DFT (r2SCAN) gives the As 3d core level of CaAl2Si2-type BaMg2As2 (P-3m1) (reference: arsenic, in space group 166) a binding energy with respect to the top of the valence band of 39.35 eV, a shift in binding energy of -2.35 eV, an initial-state contribution to the core-level shift of -2.86 eV and a final-state contribution to the core-level shift of 0.51 eV. r²SCAN+SOC gives p-type carriers in triclinic CaSi2B2O8 (P-1, no. 2) a highest power factor normalised by the relaxation time at room temperature of 8.8 ×10¹⁰ W/(m K² s), a highest power factor normalised by the relaxation time at 600 K of 15 ×10¹⁰ W/(m K² s) and a highest power factor normalised by the relaxation time at 900 K of 18 ×10¹⁰ W/(m K² s). hybrid DFT (HSE06) predicts that La2Mo2O9 (P1) has an optical permittivity ε_opt of 4.03, a refraction index of 2.01, an optical birefringence of 0.085, a R (below E_g) of 0.112 and an α_el of 22.4 Å³ per formula unit. HSE06+SOC predicts that electrons in the conduction band of orthorhombic Ag2ZnScF7 (Imm2, no. 44) has a Seebeck coefficient α for a doping density of 1e+18/cm³ at 900 K of -568 μV K⁻¹, a Seebeck coefficient α for a doping density of 1e+19/cm³ at 900 K of -371 μV K⁻¹ and a Seebeck coefficient α for a doping density of 1e+20/cm³ at 900 K of -184 μV K⁻¹. r²SCAN+rVV10 gives La3ZnO (Imma) a mean onsite force constant of the lanthanum atoms of 89 N/m, a mean onsite force constant of the zinc atoms of 41 N/m and a mean onsite force constant of the oxygen atoms of 98 N/m. r²SCAN+SOC gives C7H2Ag2O6 (C2/c) a Seebeck coefficient at zero doping and 900 K with 1/τ(E) ∝ DOS(E) of 762 μV K⁻¹. DFT (r2SCAN) predicts that Nb 3d core-level photoemission in trigonal Sr5Nb4O15 (P-3c1, no. 165) (reference: niobium, in space group 229) has a binding energy with respect to the top of the valence band of 204.41 eV, a shift in binding energy of 2.11 eV, an initial-state contribution to the core-level shift of 0.24 eV and a final-state contribution to the core-level shift of 1.87 eV. r²SCAN+SOC predicts that electrons in the conduction band of tetragonal KLiTe (P4/nmm, no. 129) has a Seebeck coefficient α for a doping density of 1e+18/cm³ at 600 K of -418 μV K⁻¹, a Seebeck coefficient α for a doping density of 1e+19/cm³ at 600 K of -227 μV K⁻¹ and a Seebeck coefficient α for a doping density of 1e+20/cm³ at 600 K of -84 μV K⁻¹.